DFT results

PBE predicts that cubic Nb6Mn8Ni8Si7 [Fm-3m] has a largest local magnetic moment (spin contribution) of 1.420 μB.